Calculated properties

[DFT-r2SCAN] Au3As (Pm-3m, #221): cell parameter a = 4.890 Å, density = 9.454 g/cc, average distance from each atom to its closest neighbor = 2.445 Å, mean bond length at the Au site for 2-fold coordination = 2.445 Å
[AFQMC] PbSi5C6 (Pmm2): cohesive energy = 6.016 eV atom⁻¹
[DFT-PBEsol] Cd3Zn3SeTe5 (P3m1, #156): G_VRH = 17.07 GPa, polycrystalline Young's modulus (Hill) = 45.52 GPa, elastic stiffness constant C11 = 66.97 GPa, elastic stiffness constant C12 = 34.91 GPa, elastic stiffness constant C13 = 29.75 GPa
[MS0] InZnY2 (P4/mmm, #123), uniaxial strain ε = -1.2% along [001]: calculated VBM–CBM gap = 0.00 eV
[optPBE-vdW] SiC (Ama2): enthalpy of formation = 0.73 eV atom⁻¹; vs experiment: SiC (phase not stated): formation enthalpy -65.3 kJ/mol (298 K, marked uncertain)
[DFT-r2SCAN] MgCd4Se5 (R3m): calculated minimum direct band gap = 1.295 eV
[PBEsol+SOC] WVS3Se (P3m1), +1.5% biaxial strain in the (0001) plane: total magnetic moment per atom = 0.12 Bohr magnetons per atom
[HSE06+D3(BJ)] 2H-VTe2 (P63/mmc, #194): total magnetic moment per atom = 0.33 Bohr magnetons per atom
[r²SCAN+D3(BJ)] SnH4 (C2/c): frequency of the lowest Γ-point optical mode (negative values denote imaginary frequencies) = 24.78 1/cm
[DFT-r2SCAN] InAlPAs (R3m): V/N = 24.2 Å³ per atom
[PET-OMAD-S (machine-learned potential)] CdMgSi2As4 (I-4, #82): V/N = 23.5 Å³ per atom
[SCAN+rVV10] AlZnCsF6 (P312, #149): V/N = 16.5 Å³ per atom
[DFT-HSE06] Fe5Hf (F-43m, #216), under 2.5 GPa pressure: DOS within ~0.2 eV of EF = 0.181 states/eV per atom, spin polarization P close to the Fermi level = 41.47 %, maximum local spin moment = 3.160 μ_B
[DFT-r2SCAN] Sn4NiPd (R-3m, #166), using the CoNiSn4 cell parameters: frequency of the lowest Γ-point optical mode (negative values denote imaginary frequencies) = 69.30 1/cm
[PBEsol+DMFT] AlRhZrCa (F-43m, #216): max. long-lived d moment (PM state) = 0.000 μ_B, largest instantaneous d-shell magnetic moment = 1.221 μ_B
[DFT-HSE06] Zn4Hf4Bi3Sb (I4mm): V/N = 22.1 Å³ per atom
[r²SCAN+rVV10] AlGaIn2O6 (P-6m2, #187), ε_biax = +2.4% in the (0001) plane: calculated minimum direct band gap = 2.564 eV
[DFT-PBEsol] Be2FrBO3F2 (R32, #155), ε_biax = +2% in the (0001) plane (remark: without LO-TO splitting): ω_max(Γ) = 1235 1/cm
[PET-OMAD-S (machine-learned potential)] Sn2Hg2CaSr (P3m1, #156): elastic stiffness constant C44 = 33.77 GPa, Poisson's ratio from the Hill-averaged bulk and shear moduli = 0.247, longitudinal acoustic velocity (polycrystalline average) = 3.205 km/s, transverse wave speed cT in a polycrystalline solid = 1.857 km/s, Debye temperature from elastic constants = 205.5 K
[r²SCAN+rVV10+SOC] LiAuNb (Cmme, #67), under 12 GPa pressure: DOS within ~0.2 eV of EF = 0.510 states/eV per atom
[PET-MAD-S 1.6 (machine-learned potential)] CdZnSnSe4 (I-4), -1% biaxial strain in the (001) plane: V/N = 27.2 Å³ per atom
[DFT-r2SCAN] IrCdNaH6 (F-43m, #216), under 7.5 GPa pressure (remark: without LO-TO splitting): ω_max(Γ) = 2188 1/cm
[HSEsol] Mo4Ta (I4/m, #87): frequency of the lowest Γ-point optical mode (negative values denote imaginary frequencies) = 159.6 1/cm
[DFT-PBEsol] Al3GaN3P (Amm2, #38), uniaxial strain ε = -1% along [010]: strain energy = 0.866 meV atom⁻¹, tension-positive uniaxial stress = -2.151 GPa